| Compound | Symmetry | Case | Functional | Calculated bandgap energy [eV] | measured |
|---|---|---|---|---|---|
| AlGaNAs | P-4m2 | constrained to the GaAlNP lattice | vdW-DF3-opt1 | 0.00 | - |
| Pt2Se3Te | P3m1 | uniaxially strained by -1% along [1-100] | HISS | 0.00 | - |
| NiSrGeN | P4/nmm | - | hybrid DFT (HSE06) | 0.00 | - |
| Ag3LaSi | I4mm | - | BEEF-vdW | 0.00 | - |
| NiAs-type MgSe | P63/mmc | - | DFT (LDA) | 2.19 | MgSe (zinc blende, F-43m): band gap 4.05 eV (300 K) |
| Sc2S2Te | Immm | (100) plane strained biaxially by +1.5% | GLLB-SC | 1.75 | - |
| Zn2AgCuRb2Se4 | C2/m | uniaxially strained by -0.8% along [100] | hybrid DFT (HSE06) | 2.71 | - |
| 2H-barium nickelate | P63/mmc | (10-10) plane strained biaxially by +0.75% | HSE12s | 3.50 | - |
| Rh2LaB2O | I4/mmm | sheared by +1.5% between the [110] and [001] axes | hybrid DFT (HSE06) | 0.00 | - |
| Al6Ir2CoTi3 | Cmmm | at a pressure of 20 GPa | hybrid DFT (HSE06) | 0.00 | - |
| Ni6SiAs | P4/mmm | - | hybrid DFT (HSE06) | 0.00 | - |
| ZnCdTe2 | R3m | sheared by +6.75% between the [1-100] and [0001] axes | MS1 | 0.88 | - |